Computed values

At the MACE-MPA-0 (machine-learned potential) level, C3 Ir2 N1 Pt2 Sr4 [Fmmm] (remark: doubtful: the cell and its end members may not have kept one structure) shows a mixing energy relative to Sr<sub>2</sub>IrPtN<sub>2</sub> and Sr<sub>2</sub>IrPtC<sub>2</sub> in the Pmmm structure of -18.59 meV per atom.